Relaxed structures from a DFT study of interstitial O near the interface of Al2O3 on Ga-terminated GaAs(001)

They can include metastable forms and reference structures, such as a clean host or a free molecule. Learned potentials proposed many of the starting structures, and made any amorphous part.

A periodic cell (Al56As48Ga56H2O96, charge -2), relaxed in r2SCAN:
258
Lattice="11.3358 0 0 0 11.3358 0 -0.0466 0.1965 31.2178" pbc="T T T"
Ga 8.62 8.639 0.091
Ga 8.06 2.726 0.226
Ga 2.475 8.721 0.29
Ga 0.074 11.232 0.304
Ga 5.675 5.353 0.39
Ga 5.228 0.462 0.5
Ga 2.912 3.038 0.89
As 9.724 4.302 1.343
As 6.969 7.253 1.447
As 1.181 7.032 1.487
As 9.855 10.022 1.731
As 4.047 10.052 1.693
As 1.318 1.461 1.789
As 6.93 1.439 1.89
As 4.334 4.434 2.142
Ga 8.407 5.779 2.873
Ga 11.202 3.031 2.951
Ga 0.007 8.518 3.006
Ga 5.6 8.63 2.991
Ga 2.676 5.979 3.084
Ga 8.457 0.043 3.179
Ga 2.742 0.094 3.212
Ga 5.709 2.933 3.391
As 9.831 7.152 4.426
As 9.846 1.598 4.486
As 1.318 4.394 4.456
As 4.186 7.279 4.523
As 1.303 9.995 4.548
As 6.989 9.984 4.54
As 4.17 1.503 4.636
As 7.138 4.456 4.582
Ga 11.256 0.14 5.897
Ga 2.713 2.977 5.929
Ga 5.601 5.828 5.908
Ga 11.238 5.777 5.886
Ga 8.438 8.551 5.892
Ga 5.61 0.083 5.987
Ga 8.485 2.982 5.966
Ga 2.768 8.648 5.954
As 4.182 4.389 7.326
As 1.335 7.199 7.337
As 9.846 10.026 7.31
As 1.331 1.527 7.369
As 7.037 1.55 7.359
As 9.881 4.375 7.396
As 7.016 7.192 7.382
As 4.182 10.027 7.409
Ga 8.455 0.107 8.738
Ga 2.774 5.802 8.742
Ga 2.761 0.115 8.79
Ga 11.267 2.938 8.791
Ga 5.591 2.964 8.752
Ga 8.431 5.768 8.785
Ga 5.608 8.612 8.796
Ga 11.271 8.632 8.752
As 4.197 1.531 10.188
As 9.851 1.499 10.21
As 1.371 4.368 10.153
As 7.012 4.351 10.22
As 4.172 7.21 10.212
As 9.846 7.212 10.18
As 1.353 10.024 10.23
As 7.049 10.045 10.175
Ga 11.298 5.792 11.543
Ga 5.638 0.11 11.587
Ga 2.754 2.943 11.566
Ga 8.405 2.883 11.626
Ga 5.604 5.807 11.614
Ga 8.438 8.628 11.605
Ga 11.283 0.114 11.65
Ga 2.772 8.612 11.676
As 9.903 4.332 12.922
As 1.381 1.555 13.05
As 4.15 4.362 12.959
As 6.99 7.272 13.042
As 4.26 10.057 13.042
As 6.996 1.473 13.108
As 1.328 7.144 13.057
As 9.877 9.993 13.06
Ga 8.493 5.778 14.238
Ga 2.887 0.182 14.434
Ga 5.492 2.962 14.404
Ga 11.284 2.999 14.442
Ga 2.78 5.717 14.448
Ga 11.309 8.604 14.504
Ga 8.436 11.329 14.504
Ga 5.551 8.625 14.591
As 7 4.457 15.572
As 9.881 1.504 15.809
As 9.84 7.051 15.83
As 1.591 9.983 15.781
As 4.008 7.206 15.891
As 4.124 1.661 15.995
As 1.371 4.322 15.968
As 7.092 9.962 16.095
Ga 8.229 2.911 16.889
Ga 0.235 0.2 16.982
Ga 5.622 5.829 17.037
Ga 5.818 0.408 17.224
Ga 0.171 5.978 17.333
Ga 8.211 8.019 17.355
Ga 2.391 2.73 17.629
Ga 2.652 8.587 17.694
O 7 1.792 17.877
O 0.913 7.68 17.908
H 5.032 4.771 18.028
O 6.67 7.156 17.958
O 1.298 1.239 18.204
O 11.181 10.4 18.423
O 8.711 3.711 18.453
O 4.316 8.383 18.64
O 4.787 11.243 18.684
Al 11.116 8.697 18.825
O 11.268 5.078 18.93
O 9.44 7.991 18.866
O 2.84 3.889 19.03
O 2.334 9.98 19.229
Al 7.545 2.427 19.501
Al 5.817 7.605 19.553
Al 1.126 11.287 19.573
Al 10.042 3.865 19.676
Al 4.047 9.739 19.796
Al 5.206 0.791 20.112
O 6.393 3.769 20.091
Al 4.376 4.049 20.144
Al 1.393 4.754 20.158
O 4.909 6.036 20.247
O 6.92 0.755 20.305
O 9.148 2.285 20.281
O 1.887 6.607 20.302
O 0.351 3.162 20.359
O 7.343 6.886 20.404
O 6.094 9.304 20.385
Al 8.883 7.669 20.584
O 0.002 8.599 20.598
O 4.353 2.229 20.717
Al 7.25 5.176 20.827
O 10.905 11.264 20.76
O 9.059 4.893 20.858
O 1.859 0.89 21.019
Al 3.461 6.688 21.084
O 8.742 9.349 21.105
O 3.878 8.43 21.162
Al 7.332 10.484 21.186
O 4.284 11.007 21.174
Al 9.752 1.114 21.342
O 3.059 4.656 21.323
Al 0.578 7.072 21.437
Al 10.406 9.794 21.595
Al 0.911 2.22 21.699
O 0.319 5.281 21.657
Al 3.393 1.167 21.84
O 9.905 7.119 22.03
O 8.575 0.221 22.199
Al 5.019 9.251 22.294
Al 10.001 5.24 22.395
O 6.797 5.196 22.544
O 10.773 1.819 22.61
O 6.471 10.316 22.817
O 2.164 2.756 22.856
O 3.533 6.553 22.952
O 6.059 7.854 23.025
Al 2.961 4.528 23.118
O 1.061 7.656 23.054
O 6.693 2.094 23.254
O 9.043 3.823 23.3
Al 5.404 6.17 23.332
O 10.773 9.677 23.317
O 4.003 0.801 23.453
Al 7.259 3.778 23.541
O 4.652 4.374 23.581
O 3.734 9.363 23.635
Al 7.678 0.316 23.742
Al 10.649 7.601 23.842
Al 2.629 7.878 23.916
Al 9.858 2.426 24.006
O 10.652 5.807 24.003
Al 7.167 8.815 24.105
O 1.526 0.647 24.281
Al 5.362 1.559 24.257
O 8.267 10.16 24.541
Al 0.408 10.637 24.474
Al 3.087 10.861 24.479
Al 1.583 2.596 24.649
O 8.803 7.796 24.64
O 2.07 4.446 24.689
O 8.774 1.356 24.819
O 11.187 3.058 24.925
O 1.771 9.618 25.023
O 5.297 6.275 25.073
O 6.433 0.438 25.187
O 6.84 4.205 25.18
Al 5.045 4.418 25.36
Al 10.926 4.779 25.362
O 4.699 2.602 25.462
Al 9.496 9.371 25.504
O 2.318 7.125 25.6
O 11.016 8.142 25.581
O 6.123 8.929 25.623
O 10.627 10.766 25.809
O 3.997 11.369 25.946
O 9.408 5.106 26.264
Al 1.317 8.431 26.298
Al 7.781 1.086 26.406
O 2.053 2.263 26.38
Al 2.3 5.435 26.423
Al 5.878 7.297 26.353
Al 5.637 10.481 26.398
Al 9.004 7.069 26.495
Al 3.737 1.724 26.597
O 3.901 4.722 26.653
Al 7.606 4.536 26.806
O 0.564 5.13 26.776
O 7.382 6.512 26.762
O 7.843 2.706 27.005
O 8.886 8.882 27.075
Al 10.556 11.096 27.542
O 4.65 7.22 27.604
O 6.663 11.45 27.601
O 9.058 0.634 27.763
Al 0.865 2.271 27.76
O 2.095 9.024 27.777
O 10.637 3.028 27.89
O 6.139 4.683 27.906
O 4.798 9.817 27.874
O 0.722 0.537 28.027
Al 10.352 5.063 27.979
O 9.977 6.881 27.994
O 4.354 1.679 28.217
Al 4.483 5.509 28.253
Al 8.964 2.59 28.385
O 2.609 5.621 28.418
Al 3.732 8.492 28.42
O 11.024 9.69 28.454
O 8.637 4.399 28.602
Al 9.67 8.551 28.751
Al 4.781 11.299 28.796
Al 1.427 10.341 28.947
O 1.867 2.911 29.065
Al 7.654 11.432 29.218
O 2.999 11.331 29.313
Al 7.053 5.154 29.417
Al 3.127 1.769 29.529
Al 1.613 4.742 29.582
O 11.216 5.186 29.562
O 8.386 9.833 29.673
O 8.261 1.79 29.859
O 5.264 5.851 29.855
O 3.441 8.482 30.089
O 5.975 11.433 30.091
O 8.087 6.381 30.159
H 10.73 0.917 30.363
O 10.047 7.985 30.483
Ga 9.869 6.112 30.6
O 1.158 10.144 30.725
O 6.75 4.119 30.876
O 3.948 2.001 31.048
O 2.222 4.594 31.148

A periodic cell (Al56As48Ga56H2O96), relaxed in r2SCAN:
258
Lattice="11.3358 0 0 0 11.3358 0 -0.0466 0.1965 31.2178" pbc="T T T"
O 2.094 4.259 0.114
Ga 8.651 8.669 0.145
Ga 8.169 2.744 0.225
Ga 2.592 8.803 0.234
Ga 0.123 11.221 0.296
Ga 5.651 5.354 0.357
Ga 5.301 0.462 0.519
Ga 2.921 2.926 0.967
As 9.793 4.294 1.368
As 6.998 7.196 1.392
As 1.269 7.131 1.472
As 9.885 10.03 1.729
As 4.099 10.056 1.706
As 1.328 1.373 1.846
As 7.001 1.457 1.887
As 4.367 4.381 2.117
Ga 8.426 5.731 2.891
Ga 11.195 2.954 2.989
Ga 11.299 8.517 3.042
Ga 5.596 8.569 2.971
Ga 2.669 5.838 3.078
Ga 8.452 11.353 3.199
Ga 2.763 0.036 3.261
Ga 5.745 2.9 3.406
As 9.831 7.112 4.423
As 9.847 1.54 4.509
As 1.301 4.329 4.461
As 4.161 7.221 4.471
As 6.99 9.921 4.512
As 4.191 1.473 4.633
As 7.155 4.425 4.589
As 1.319 9.932 4.56
Ga 11.261 0.085 5.917
Ga 2.73 2.933 5.946
Ga 11.244 5.738 5.903
Ga 5.591 5.791 5.901
Ga 8.438 8.519 5.905
Ga 8.491 2.939 5.988
Ga 2.778 8.585 5.967
Ga 5.618 11.37 5.986
As 4.185 4.356 7.321
As 1.339 7.154 7.338
As 9.845 9.984 7.312
As 1.336 1.487 7.361
As 7.037 1.505 7.353
As 9.884 4.341 7.396
As 7.007 7.158 7.365
As 4.185 9.985 7.396
Ga 8.456 0.072 8.748
Ga 2.764 0.077 8.792
Ga 5.592 2.924 8.756
Ga 11.271 2.902 8.796
Ga 8.424 5.735 8.786
Ga 2.777 5.762 8.755
Ga 5.608 8.579 8.801
Ga 11.272 8.593 8.762
As 4.193 1.498 10.181
As 9.85 1.47 10.204
As 1.369 4.333 10.151
As 7.006 4.32 10.21
As 4.17 7.181 10.206
As 9.838 7.18 10.173
As 1.351 9.993 10.222
As 7.045 10.014 10.171
Ga 11.293 5.764 11.543
Ga 5.635 0.081 11.589
Ga 2.752 2.913 11.569
Ga 8.401 2.857 11.624
Ga 5.601 5.779 11.616
Ga 8.433 8.6 11.608
Ga 11.281 0.087 11.651
Ga 2.769 8.585 11.678
As 9.891 4.311 12.914
As 1.374 1.532 13.045
As 4.144 4.34 12.954
As 1.322 7.122 13.048
As 6.98 7.248 13.038
As 4.252 10.032 13.037
As 6.988 1.453 13.098
As 9.87 9.971 13.051
Ga 8.483 5.757 14.236
Ga 2.883 0.163 14.43
Ga 5.486 2.942 14.401
Ga 11.272 2.982 14.434
Ga 2.772 5.699 14.446
Ga 11.303 8.586 14.498
Ga 8.427 11.311 14.497
Ga 5.541 8.605 14.595
As 6.989 4.441 15.57
As 9.866 1.491 15.794
As 9.827 7.042 15.819
As 1.58 9.969 15.771
As 3.998 7.186 15.897
As 4.115 1.645 15.987
As 1.352 4.314 15.953
As 7.078 9.954 16.087
Ga 8.218 2.894 16.885
Ga 0.222 0.195 16.964
Ga 5.618 5.814 17.043
Ga 5.807 0.4 17.229
Ga 0.158 5.981 17.318
Ga 8.203 8.02 17.343
Ga 2.376 2.726 17.604
Ga 2.646 8.587 17.686
O 6.99 1.783 17.883
O 0.9 7.684 17.896
H 5.031 4.744 18.032
O 6.663 7.154 17.951
O 1.285 1.241 18.18
O 8.7 3.704 18.446
O 11.165 10.412 18.417
O 4.316 8.405 18.642
O 4.783 11.238 18.696
Al 11.102 8.707 18.805
O 11.248 5.093 18.921
O 9.422 8.015 18.86
O 2.822 3.89 19.001
O 2.315 9.983 19.212
Al 7.537 2.44 19.499
Al 5.815 7.626 19.54
Al 1.115 11.296 19.549
Al 10.022 3.884 19.672
Al 4.016 9.757 19.794
Al 5.202 0.794 20.119
O 6.384 3.786 20.078
Al 4.384 4.049 20.083
Al 1.378 4.76 20.124
O 4.921 6.063 20.212
O 6.917 0.765 20.323
O 9.128 2.315 20.305
O 0.337 3.176 20.342
O 1.88 6.604 20.281
O 7.337 6.921 20.404
O 6.071 9.316 20.443
Al 8.874 7.703 20.581
O -0.013 8.609 20.581
O 4.35 2.24 20.698
Al 7.225 5.208 20.808
O 10.891 11.29 20.759
O 9.038 4.92 20.854
O 1.857 0.885 20.99
Al 3.466 6.692 21.041
O 8.738 9.385 21.116
O 3.833 8.445 21.163
Al 7.33 10.516 21.214
O 4.273 11.023 21.193
Al 9.735 1.134 21.348
O 3.088 4.665 21.276
Al 0.571 7.082 21.408
Al 10.412 9.81 21.584
Al 0.902 2.212 21.656
O 0.304 5.299 21.651
Al 3.378 1.203 21.838
O 9.889 7.148 22.038
O 8.567 0.268 22.244
Al 5.021 9.276 22.251
Al 9.987 5.272 22.385
O 6.759 5.212 22.529
O 10.775 1.843 22.613
O 2.191 2.728 22.795
O 3.547 6.55 22.915
O 6.471 10.335 22.85
Al 2.994 4.492 23.039
O 1.046 7.685 23.02
O 6.04 7.874 23.041
O 6.692 2.119 23.256
O 9.035 3.856 23.305
Al 5.389 6.181 23.337
O 10.762 9.707 23.314
O 4.001 0.859 23.471
Al 7.244 3.806 23.516
O 4.637 4.356 23.646
O 3.721 9.406 23.603
Al 7.664 0.375 23.78
Al 10.637 7.633 23.832
Al 2.645 7.919 23.79
Al 9.844 2.45 23.991
O 10.595 5.835 24.032
Al 7.148 8.884 24.075
O 1.499 0.697 24.258
Al 5.35 1.643 24.266
O 1.964 4.459 24.509
Al 0.391 10.681 24.461
Al 3.09 10.9 24.465
Al 1.541 2.583 24.59
O 8.254 10.216 24.572
O 8.793 7.841 24.665
O 8.745 1.449 24.882
O 11.155 3.071 24.949
O 1.767 9.712 25.03
O 5.277 6.283 25.084
O 6.43 0.53 25.229
O 6.861 4.209 25.17
Al 10.793 4.776 25.379
O 4.739 2.64 25.547
Al 5.042 4.45 25.464
O 2.306 7.201 25.465
Al 9.485 9.407 25.508
O 11.023 8.197 25.572
O 6.107 8.992 25.6
O 10.619 10.805 25.815
Al 2.159 5.483 25.985
O 3.998 11.385 25.952
Al 1.335 8.484 26.239
O 2.081 2.294 26.335
Al 5.842 7.37 26.302
O 9.373 5.114 26.391
Al 5.667 10.546 26.378
Al 7.777 1.238 26.457
O 3.649 4.835 26.527
Al 8.97 7.115 26.507
Al 3.746 1.721 26.603
O 0.556 5.236 26.695
O 7.326 6.563 26.714
Al 7.571 4.658 26.754
O 8.881 8.921 27.099
O 7.915 2.852 27.203
Al 10.588 11.112 27.54
O 6.711 0.179 27.63
O 5.797 4.549 27.587
O 4.634 7.263 27.574
Al 0.972 2.271 27.748
O 9.122 0.71 27.795
O 2.105 9.038 27.759
O 10.787 3.064 27.921
O 4.855 9.844 27.861
O 0.78 0.535 28.014
O 10.001 6.937 27.977
Al 10.553 5.221 28.064
Al 4.249 5.582 28.092
O 4.388 1.677 28.233
Al 9.164 2.549 28.447
Al 3.748 8.544 28.391
O 11.023 9.718 28.505
O 7.97 5.059 28.621
O 2.624 5.706 28.646
Al 9.679 8.556 28.755
Al 4.85 11.305 28.799
Al 1.449 10.352 28.923
O 1.966 2.892 29.081
O 9.146 4.363 29.093
Al 6.399 4.547 29.241
Al 7.707 11.443 29.236
O 3.052 11.299 29.33
Al 3.178 1.724 29.557
O 0.13 5.347 29.615
Al 1.763 4.674 29.68
O 8.434 9.83 29.706
O 5.106 5.596 29.779
O 8.333 1.796 29.895
O 3.563 8.486 30.078
O 6.033 11.44 30.107
H 10.788 0.912 30.355
O 9.806 7.732 30.462
O 1.188 10.118 30.703
O 6.739 4.048 30.875
O 4.002 1.984 31.068
Ga 10.847 6.261 31.128

A periodic cell (Al56As48Ga56H2O96), relaxed in r2SCAN:
258
Lattice="11.3358 0 0 0 11.3358 0 -0.0466 0.1965 31.2178" pbc="T T T"
Ga 8.459 8.826 0.139
O 1.634 4.152 0.201
Ga 0.005 5.525 0.168
Ga 2.562 8.782 0.241
Ga 8.14 2.732 0.27
Ga 5.796 5.534 0.315
Ga 0.11 11.226 0.313
Ga 5.216 0.486 0.505
Ga 2.777 2.947 1.007
As 9.802 4.156 1.501
As 7.02 7.285 1.528
As 1.376 7.121 1.599
As 4.087 10.042 1.706
As 9.879 10.009 1.717
As 1.299 1.329 1.926
As 6.947 1.439 1.874
As 4.352 4.443 1.935
Ga 8.475 5.756 2.918
Ga 11.303 8.493 3.05
Ga 5.583 8.606 3.046
Ga 11.187 2.885 3.106
Ga 2.774 5.857 3.144
Ga 8.456 11.352 3.187
Ga 5.685 2.959 3.315
Ga 2.777 11.345 3.291
As 1.341 4.328 4.477
As 9.855 7.114 4.462
As 6.999 9.955 4.545
As 4.198 1.501 4.614
As 9.821 1.498 4.577
As 7.129 4.425 4.554
As 4.202 7.229 4.554
As 1.311 9.92 4.583
Ga 11.275 5.73 5.92
Ga 5.625 5.784 5.939
Ga 8.443 8.525 5.921
Ga 5.622 0.074 5.991
Ga 11.265 0.062 5.956
Ga 2.739 2.931 5.96
Ga 8.453 2.945 5.987
Ga 2.767 8.582 6
As 4.196 4.352 7.341
As 9.849 9.971 7.346
As 1.341 1.485 7.375
As 7.031 1.517 7.381
As 9.876 4.338 7.386
As 1.342 7.148 7.372
As 7.026 7.161 7.39
As 4.188 10.004 7.395
Ga 2.767 0.078 8.803
Ga 8.457 0.075 8.76
Ga 5.59 2.928 8.782
Ga 11.265 2.902 8.791
Ga 8.44 5.734 8.798
Ga 2.787 5.757 8.77
Ga 5.609 8.589 8.799
Ga 11.273 8.584 8.79
As 4.192 1.496 10.197
As 9.853 1.473 10.21
As 1.366 4.33 10.153
As 7.013 4.325 10.221
As 4.176 7.186 10.21
As 9.842 7.174 10.196
As 1.356 9.994 10.233
As 7.045 10.016 10.178
Ga 5.636 0.08 11.596
Ga 2.746 2.912 11.572
Ga 8.403 2.857 11.628
Ga 5.606 5.785 11.618
Ga 11.299 5.758 11.552
Ga 8.432 8.601 11.613
Ga 11.284 0.089 11.653
Ga 2.774 8.585 11.682
As 4.143 4.343 12.948
As 9.893 4.309 12.918
As 1.373 1.532 13.049
As 6.98 7.252 13.044
As 4.255 10.03 13.043
As 6.99 1.452 13.101
As 1.326 7.122 13.051
As 9.871 9.973 13.051
Ga 8.485 5.758 14.233
Ga 2.883 0.163 14.426
Ga 5.485 2.944 14.393
Ga 11.271 2.981 14.434
Ga 2.773 5.695 14.441
Ga 11.304 8.587 14.492
Ga 8.428 11.311 14.495
Ga 5.542 8.604 14.598
As 6.988 4.441 15.563
As 9.866 1.49 15.793
As 9.829 7.043 15.811
As 1.58 9.971 15.767
As 1.351 4.314 15.947
As 3.999 7.178 15.894
As 4.115 1.647 15.979
As 7.081 9.954 16.085
Ga 8.219 2.898 16.874
Ga 0.221 0.196 16.959
Ga 5.621 5.809 17.038
Ga 5.809 0.402 17.212
Ga 0.159 5.984 17.306
Ga 8.207 8.02 17.334
Ga 2.376 2.725 17.588
Ga 2.647 8.58 17.664
O 6.986 1.789 17.872
O 6.667 7.152 17.94
O 0.901 7.686 17.887
H 5.039 4.738 18.036
O 1.285 1.243 18.174
O 8.701 3.708 18.436
O 11.16 10.416 18.414
O 4.316 8.405 18.628
O 4.781 11.238 18.679
O 9.429 8.012 18.849
Al 11.106 8.71 18.797
O 11.251 5.098 18.911
O 2.822 3.893 18.982
O 2.312 9.988 19.203
Al 7.541 2.444 19.484
Al 5.822 7.63 19.523
Al 1.115 11.299 19.541
Al 10.027 3.885 19.658
Al 4.013 9.761 19.769
Al 5.208 0.797 20.095
O 6.39 3.79 20.07
Al 4.389 4.057 20.056
Al 1.385 4.761 20.103
O 4.924 6.074 20.201
O 6.92 0.766 20.302
O 9.131 2.318 20.292
O 0.34 3.178 20.327
O 1.883 6.611 20.261
O 7.345 6.922 20.389
O 6.075 9.318 20.42
Al 8.885 7.698 20.569
O -0.017 8.61 20.575
O 4.352 2.242 20.676
O 9.051 4.923 20.845
Al 7.239 5.211 20.792
O 10.898 11.293 20.759
O 1.858 0.892 20.985
Al 3.468 6.708 21.017
O 3.827 8.461 21.147
O 8.74 9.376 21.106
O 3.088 4.666 21.249
Al 7.334 10.512 21.185
O 4.281 11.025 21.174
Al 9.739 1.139 21.337
Al 0.58 7.084 21.392
Al 0.9 2.219 21.647
O 0.321 5.299 21.641
Al 10.408 9.814 21.579
Al 3.387 1.198 21.811
O 9.897 7.142 22.034
O 8.567 0.257 22.209
Al 5.014 9.299 22.226
Al 10.001 5.268 22.379
O 6.765 5.225 22.511
O 10.771 1.859 22.603
O 2.172 2.749 22.794
O 6.467 10.346 22.823
O 3.547 6.562 22.892
Al 2.986 4.492 23.004
O 1.056 7.697 23.001
O 6.033 7.89 23.011
O 6.675 2.126 23.246
O 9.024 3.868 23.299
Al 5.394 6.204 23.301
O 10.752 9.705 23.316
O 3.985 0.863 23.451
Al 7.233 3.811 23.492
O 4.636 4.381 23.593
O 3.722 9.42 23.591
Al 7.658 0.364 23.737
Al 10.652 7.627 23.807
Al 2.654 7.929 23.772
Al 9.847 2.471 23.987
O 10.648 5.832 24.013
Al 7.131 8.878 24.061
O 1.489 0.701 24.265
Al 5.337 1.635 24.26
O 2.05 4.446 24.54
O 8.242 10.203 24.542
Al 0.377 10.683 24.47
Al 3.076 10.906 24.451
Al 1.547 2.581 24.592
O 8.777 7.819 24.649
O 8.762 1.41 24.822
O 11.17 3.099 24.936
O 1.758 9.705 25.016
O 6.812 4.229 25.141
O 5.295 6.302 25.058
O 6.422 0.511 25.193
Al 5.002 4.469 25.378
Al 10.884 4.813 25.39
O 2.334 7.196 25.45
O 4.682 2.662 25.508
Al 9.475 9.395 25.473
O 11.013 8.178 25.554
O 6.108 8.973 25.601
O 10.6 10.783 25.822
O 3.984 11.407 25.932
Al 2.265 5.472 25.989
Al 1.329 8.464 26.217
O 9.398 5.146 26.307
Al 5.855 7.35 26.323
Al 7.785 1.179 26.401
O 2.03 2.309 26.357
Al 5.642 10.539 26.357
Al 8.984 7.091 26.459
Al 3.705 1.745 26.597
O 3.772 4.882 26.643
Al 7.609 4.589 26.692
O 0.652 5.246 26.717
O 7.349 6.523 26.789
O 7.925 2.81 27.02
O 8.841 8.919 27.057
O 6.639 0.206 27.602
O 4.615 7.236 27.577
Al 10.515 11.098 27.554
Al 0.856 2.269 27.742
O 9.054 0.708 27.776
O 6.101 4.55 27.82
O 2.068 9.008 27.751
O 4.829 9.837 27.837
O 10.679 3.136 27.926
O 9.998 6.945 27.947
O 0.699 0.53 28.003
Al 10.424 5.199 28.101
O 4.33 1.691 28.218
Al 4.579 5.539 28.262
Al 9.025 2.679 28.402
Al 3.74 8.541 28.383
O 10.958 9.712 28.536
O 8.682 4.536 28.739
Al 9.596 8.571 28.688
Al 4.823 11.324 28.748
Al 1.406 10.335 28.923
O 1.845 2.786 29.109
Al 7.641 0.209 29.207
O 3.184 5.254 29.2
Al 7.025 4.92 29.302
O 3.021 11.272 29.28
Al 3.128 1.691 29.542
O 0.167 5.231 29.525
Al 1.77 4.507 29.697
O 5.762 6.105 29.725
O 8.331 9.96 29.692
O 8.27 1.893 29.853
O 3.487 8.444 30.058
O 5.962 11.517 30.083
O 9.274 7.703 30.309
H 10.775 0.943 30.391
O 1.183 10.135 30.712
O 6.944 4.269 30.933
O 3.864 1.989 31.088
O 10.549 7.481 31.085
